Computed values

At the PW91 level, GaAl3N4 (P3m1) (-1.5% biaxial strain in the (0001) plane) shows a volume per atom of 11 Å³/atom.
According to GGA-PBE, ScInO₃ (R32) has a volume per atom of 13 Å³/atom.
According to PBE0@PBE, InAlO3 (R3c) (+1.5% biaxial strain in the (0001) plane) has a theoretical energy band gap of 4.4 eV.
At the LAK level, a sheet of TlI (+6% biaxial strain in its plane) shows a conduction band minimum below the vacuum level of 2.5 eV.
According to GGA-PBEsol, PtAuSn6Bi2 (C2) has a formation energy from the elements of -0.2 eV/atom.
At the Stillinger-Weber (force field) level, ZnHgSeTe (R3m) shows an elastic constant C44 of 20.04 GPa, a Poisson's ratio (Hill) of 0.345, an isotropic aggregate V_P of 3.380 km s⁻¹, a polycrystalline shear wave velocity of 1.643 km s⁻¹ and a θ_D^el of 181.7 K.
At the PET-MAD-S 1.6 (machine-learned potential) level, Sr2SnGeF8 (P4mm) (remark: doubtful: it includes the strain energy of another functional's geometry) shows a formation energy from the elements of -3.3 eV/atom.
Measurements on unstrained C (graphite, P63/mmc) find a highest zone-centre phonon of 1587 cm⁻¹ (single crystal, E1u mode, infrared-active). According to optB88-vdW, graphite (C) (P63/mmc) (+1% biaxial strain in the (0001) plane, other dimensions held) (remark: without LO-TO splitting) has a maximum zone-center phonon frequency (no LO-TO splitting) of 1518 cm⁻¹.